Computed values

Hf2ZrTiO8 (Pmm2, No. 25)
functional: HSEsol
computed Eg^dir: 3.833 eV